Computed values

Nickel at an interstitial site in 4H-SiC (4H polytype, charge +2, spin 1, about C3v symmetry, nucleus: Ni with 6 C at 2.08 to 2.26 Å and 6 Si at 2.15 to 2.56 Å, part of the defect and with the most spin) was studied in HSE06 (remark: transition-metal guests' couplings missed their lab check; much of the isotropic part may be the PAW potential's error; the orbital term is left out, and may be large), where its ⁶¹Ni isotropic hyperfine coupling constant a_iso equals 58.8 MHz.
Within DD-PBE0 on HSE06 geometries, substitutional nickel on the gallium site in monoclinic Ga2O3 (charge 0, spin 1/2, on the Ga site with 6 O at a mean 2.00 Å, about C1 symmetry, nucleus: Ni with 6 O at 1.89 to 2.12 Å, part of the defect and with the most spin) (remark: transition-metal guests' couplings missed their lab check; much of the isotropic part may be the PAW potential's error; the orbital term is left out, and may be large) is found to have a ⁶¹Ni isotropic hyperfine coupling constant a_iso of 57.7 MHz.